monoclinic Mg₈CuAg₇Sb₈ (space group C2, no. 5) (temperature: 200) was studied in r2SCAN+rVV10, where its maximum directional lattice thermal conductivity at 200 K from the Boltzmann transport equation with r2SCAN equals 0.86 W/(m K), its isotope-pure κph at T = 200 K, averaged over directions (BTE, r2SCAN) equals 0.81 W/(m K), its 4ph scattering rate Γ_4ph normalised by the total rate for heat-carrying modes at 200 K (BTE with r2SCAN force constants) equals 15.8 %, its phonon mean free path at which the normalized cumulative κL reaches 0.5 (BTE with r2SCAN, T = 200 K) equals 25.3 nm, its r2SCAN phonon thermal conductivity in the a direction at 200 K from Boltzmann transport theory equals 0.77 W/(m K) and its κ_lat,b (200 K, BTE, r2SCAN) equals 0.86 W/(m K).